First-principles data

Within HSE06 hybrid DFT, NaAlP8 in #2 is found to have a calculated Eg (direct) of 1.30 eV.
Within HSEsol, BaMgTe2 in #122 is found to have a calculated Eg (direct) of 2.33 eV, a density of 4.81 g/cm^3 and a ΔE vs. competing phases of 116 meV/atom.
Within HSE06 hybrid DFT, CaTiN2 in #166 is found to have a calculated Eg (direct) of 2.06 eV.
KAgSe in #129 was studied in DFT (PBEsol), where its calculated Eg (direct) equals 0.39 eV.
Within r2SCAN meta-GGA, Tl2HfO3 in #62 is found to have a calculated Eg (direct) of 2.18 eV.
TlAgSnTe4 in #82 was studied in HSE06 hybrid DFT, where its calculated Eg (direct) equals 0.62 eV.
Within HSE06 hybrid DFT, cubic Rb2KScF6 is found to have a calculated Eg (direct) of 8.79 eV.
Within DFT (PBE), CaIn2AsP in #164 is found to have a calculated Eg (direct) of 0.08 eV.
aluminum tantalate in #109 was studied in DFT (PBE), where its calculated Eg (direct) equals 2.69 eV.
CaSn3I8 in #166 was studied in HSE06 hybrid DFT, where its calculated Eg (direct) equals 2.45 eV.
RbZn3ScS5 in R3m was studied in HSEsol, where its calculated Eg (direct) equals 3.39 eV and its ΔE vs. competing phases equals 17 meV/atom.
Within HSE06 hybrid DFT, CeZr2O6 in #137 is found to have a calculated Eg (direct) of 4.01 eV.
KFeHfTe4 in #8 was studied in HSE06 hybrid DFT, where its calculated Eg (direct) equals 0.97 eV.
CsRbO in #216 was studied in HSE06 hybrid DFT, where its calculated Eg (direct) equals 1.34 eV.
KGaGe in P-6m2 was studied in r2SCAN meta-GGA, where its calculated Eg (direct) equals 0.63 eV.
LiCuTe in P63mc was studied in HSE06 hybrid DFT, where its calculated Eg (direct) equals 1.95 eV.
Within r2SCAN+U, vanadyl arsenate in #85 is found to have a calculated Eg (direct) of 2.69 eV.
Within HSE06 hybrid DFT, Mg2AlTaN4 in #13 is found to have a calculated Eg (direct) of 2.65 eV.
Na4Fe2ZnAs4 in I-42m was studied in r2SCAN+rVV10, where its calculated Eg (direct) equals 0.58 eV.
Within r2SCAN+U, CuFeCl4 in #112 is found to have a calculated Eg (direct) of 1.21 eV.
Li5Nb3O6F2 in #8 (spin-unpolarized) was studied in r2SCAN meta-GGA, where its calculated Eg (direct) equals 2.08 eV.
Sm2MgPdO6 in #14 was studied in DFT (PBE) (remark: 4f levels left out), where its calculated Eg (direct) equals 1.65 eV.
Hg2As2PBr in #15 was studied in HSE06 hybrid DFT, where its calculated Eg (direct) equals 2.05 eV.
Within HSE06 hybrid DFT, ellisite (Tl3AsS3) in R3m is found to have a calculated Eg (direct) of 1.54 eV.
KBeH3 in #12 was studied in HSE06 hybrid DFT, where its calculated Eg (direct) equals 5.46 eV, its density equals 1.24 g/cm^3 and its ΔE vs. competing phases equals -18 meV/atom.
SiO2N in #74 was studied in r2SCAN meta-GGA, where its calculated Eg (direct) equals 5.75 eV.
B2P6S12 in #2 was studied in r2SCAN+D4, where its calculated Eg (direct) equals 2.04 eV.
Within HSE06 hybrid DFT, K4ZnSb2 in #166 is found to have a calculated Eg (direct) of 1.57 eV.
BaCu2O2 in #141 was studied in HSE06 hybrid DFT, where its calculated Eg (direct) equals 2.60 eV, its density equals 5.92 g/cm^3 and its ΔE vs. competing phases equals -70 meV/atom.
RbNdBeO3 in #194 was studied in HSE06 hybrid DFT (remark: 4f levels left out), where its calculated Eg (direct) equals 4.39 eV.
Within r2SCAN+rVV10, LiAs2F7 in #44 is found to have a calculated Eg (direct) of 5.78 eV.
sodium oxide in #62 was studied in HSE06 hybrid DFT, where its calculated Eg (direct) equals 3.49 eV.